First-principles data

amorphous SiO2 with an areal OH density of 4.1 groups/nm², reaction O-H* + O-AlCl2* → (O)2AlCl* + HCl (later ligand exchange; following O-H* + AlCl3 → O-AlCl2* + HCl; the grafted Al is bonded to one O and one OH of the surface), 1.45 nm² slab cell by r²SCAN+rVV10 (remark: this method missed its lab check on barriers; one patch of a glass that a learned potential made) -> forward reaction barrier, Ea,fwd 1.35 eV
amorphous Si3N4 with 4.3 F and 4.3 NH per nm², etch step (*N)2SiF2 + HF(g) + NH3(g) → (*N)SiF3 + *NH + NH3(g) (HF breaking the Si-N back bond, with NH3 as the proton's relay; once the site has reacted with 1 HF), at the Si that starts bonded to F at 1.58, F at 1.58, N at 1.72 and N at 1.74 Å, whose 1.72 Å bond breaks, 1.16 nm² cell by r²SCAN+rVV10 (remark: this method missed its lab check on barriers; a higher saddle may lie on the way; a lower adsorbed state, with the proton already passed, may exist; its edge-sharing tetrahedra may be unusually reactive; one patch of a glass that a learned potential made; one site of one small amorphous model; the surface is metastable, as it has a lower form) -> activation energy Ea with respect to the adsorbed reactant state 0.78 eV
Mo(110) with a terrace Cl coverage of 5.4 nm⁻², etch step *MoOCl2 + *Cl → MoOCl3(g) (the Mo is an adatom, and takes Cl from the terrace), lateral cell area of 1.12 nm² by rev-vdW-DF2//r²SCAN+rVV10 (remark: not checked against measurements; a structure isn't fully relaxed; the saddle may be that of another motion) -> activation barrier from an intermediate 0.37 eV, Ea,reverse relative to an intermediate 0.27 eV
H-terminated Si(001)-(2×1) apart from the reaction site, with one subsurface Ga atom directly below the reaction site, reaction Cl* + H* → HCl(g) (recombinative desorption) at the two atoms of one dimer (Si-Cl and Si-H), 2.36 nm² slab cell by r²SCAN+rVV10 (remark: this method missed its lab check on barriers) -> forward reaction barrier, Ea,fwd 2.23 eV, energy barrier of the reverse surface reaction, from adsorbed products 0.09 eV, max(Ej − Ei) over all states i and later states j of the reaction path, including the desorbed state 2.33 eV